{"formula": "NiLaCa2Sr", "sg": "P4/mmm", "case": "-2.25% biaxial strain in the (100) plane", "xc": "SevenNet-l3i5 (machine-learned potential)", "strain-induced change in total energy [meV/atom]": 6.786, "average in-plane stress (σxx + σyy)/2 (tensile > 0) [GPa]": -1.364}
{"formula": "ScBr2I", "sg": "C2/m", "case": "at 2 GPa", "xc": "r2SCAN+D3(BJ)", "density ρ [g cm⁻³]": 4.595, "⟨dNN⟩ [Å]": 2.675, "mean bond length between the Sc site and its 2 nearest neighbours [Å]": 2.618}
{"formula": "NbVAl6", "sg": "P4/mmm", "xc": "r2SCAN+SOC", "average DOS within approximately ±0.2 eV of the Fermi level [states/eV per atom]": 0.171}
{"formula": "AgAu4Sr", "sg": "F-43m", "xc": "BLYP", "mean atomic volume [A^3/atom]": 22.8}